First-principles data

With transition-state theory on r²SCAN+rVV10, we obtain for the reaction Si-O + H2S → Si-SH + H-O of one molecule with one Si-O bond in amorphous SiO2 with one OH group per six Si atoms (Si36O75H6 model) (single 1.61 Å bond picked for low TS energy, attacked Si 4-fold coordinated by O, leaving O 2-fold coordinated by Si, bond angle at that O 140°) (remark: not checked against measurements; the glass is a bond-switching model; the highest of 2 saddles; rough, as the saddle's unstable mode wasn't resolved; no tunnelling or back reaction) a common logarithm of the preexponential factor A in s⁻¹ (T = 900 °C, zero-point contribution included) of 10.5.
With transition-state theory on r²SCAN+rVV10, we obtain for the reaction Si-C + HCl → Si-Cl + H-C of one molecule with one Si-C bond in a-SiC:H with 42 at.% H (modeled as Si40C44H60) (one 1.89 Å bond taken as a low-product site, its attacked Si bound to 4 C and its leaving C bound to 1 H and 3 Si at 84°, 113° and 116° to the bond) (remark: not checked against measurements; the glass is a bond-switching model; no tunnelling or back reaction) a common logarithm of the preexponential factor A in s⁻¹ (T = 900 °C, zero-point contribution included) of 13.2.
Calculations on the reaction S-S + NH3 → S-NH2 + H-S of one molecule with one S-S bond in GeS2 (amorphous) (one bond chosen as typical (2.02 Å), attacked S coordinated by 1 S and 1 Ge, leaving S by 1 S and 1 Ge, angle to the bond 105°) with transition-state theory on r²SCAN+rVV10 (remark: not checked against measurements; a learned potential made the glass; the highest of 2 saddles; no tunnelling or back reaction) yield a common logarithm of the preexponential factor A in s⁻¹ (T = 25 °C, zero-point contribution included) of 13.8, a log10 rate coefficient (s⁻¹, molecule already at the bond, 400 °C) of -7.5, a log10 of the reaction rate per bond in s⁻¹ at 400 °C, in equilibrium with the gas at 1 bar of -11.4, a common logarithm of the preexponential factor A in s⁻¹ (T = 400 °C, zero-point contribution included) of 12.5, a log10 rate coefficient (s⁻¹, molecule already at the bond, 900 °C) of 0.6 and a log10 of the reaction rate per bond in s⁻¹ at 900 °C, in equilibrium with the gas at 1 bar of -4.0.
With transition-state theory on r²SCAN+rVV10, we obtain for the reaction Ge-Ge + HF → Ge-F + H-Ge of one molecule with one Ge-Ge bond in GeSe (amorphous) (one typical site, d(Ge–Ge) = 2.5 Å, attacked Ge bound to 2 Se + 2 Ge, leaving Ge to 2 Se + 2 Ge, ∠(attacked–leaving–neighbor) = 92°, 99°, 144°) (remark: not checked against measurements; a learned potential made the glass; no tunnelling or back reaction) a common logarithm of the preexponential factor A in s⁻¹ (T = 25 °C, zero-point contribution included) of 13.7, a log10 rate coefficient (s⁻¹, molecule already at the bond, 400 °C) of -2.3, a log10 of the reaction rate per bond in s⁻¹ at 400 °C, in equilibrium with the gas at 1 bar of -5.3, a common logarithm of the preexponential factor A in s⁻¹ (T = 400 °C, zero-point contribution included) of 12.8, a log10 rate coefficient (s⁻¹, molecule already at the bond, 900 °C) of 3.8 and a log10 of the reaction rate per bond in s⁻¹ at 900 °C, in equilibrium with the gas at 1 bar of -0.5.
With transition-state theory on r²SCAN+rVV10, we obtain for the reaction Si-C + CH3OH → Si-OCH3 + H-C of one molecule with one Si-C bond in amorphous organosilicate dielectric (SiCOH) with a CH2 bridge fraction of 0.25 (model composition Si32C16O48H32) (single typical site: bond length 1.88 Å, Si under attack with 2 O and 2 C neighbors, departing C with 2 H and 2 Si neighbors and angles to the bond of 107°, 108° and 118°) (remark: not checked against measurements; the glass is a bond-switching model; no tunnelling or back reaction) a common logarithm of the preexponential factor A in s⁻¹ (T = 900 °C, zero-point contribution included) of 12.1.